DFT results

[DFT (PBEsol)] SiGe5N8 in I-4: mean high-frequency relative permittivity = 5.596
[DFT (PBE)] Ti3WCN in Imm2, neutral H_i center, calculated in a cell of 30 atoms: largest atomic shift in the host crystal = 0.017 Å